First-principles data

Within rev-vdW-DF2, the reaction N2O* → NO* + N* on Mo(110) precovered with 2.7 CH2CHCH2 per nm² (1.12 nm² cell) is found to have a stretched N–N distance of the dissociating bond in the transition state of 1.82 angstrom, an absolute value of the transition-state imaginary frequency, frozen slab of 348 cm^-1, a q<sub>Bader</sub>(ads) at the TS of -1.81 e and a ZPE correction to E<sub>a</sub>,fwd of -0.03 eV.
Within rev-vdW-DF2, (CH3)2NNH2(a) → N(CH3)2(a) + NH2(a) on Ir(111) precovered with 7.8 × 10¹⁴ CO/cm² (simulation cell of 1.03 nm² in the surface plane) (remark: the layer rearranges into a higher form than its reference, and a lower one may exist) is found to have a stretched N–N distance of the dissociating bond in the transition state of 3.20 angstrom, an absolute value of the transition-state imaginary frequency, frozen slab of 85 cm^-1, a q<sub>Bader</sub>(ads) at the TS of -0.26 e and a ZPE correction to E<sub>a</sub>,fwd of -0.21 eV.